At the r2SCAN+rVV10 level, BaYAgTe2Se (Cmcm) (at 300 K) shows a lattice thermal conductivity along the a axis of 2.3 W/mK, a lattice thermal conductivity along the b axis of 1.4 W/mK and a c-axis lattice thermal conductivity of 1.7 W/mK.

At the r²SCAN level, Ag6RhF12 (R-3) shows a phonon free energy at 50 K of 36 meV per atom, a phonon free energy at 100 K of 32 meV per atom, a phonon free energy at 200 K of 12 meV per atom, a phonon free energy at 298 K of -17 meV per atom, a phonon free energy at 600 K of -150 meV per atom and a phonon free energy at 1000 K of -384 meV per atom.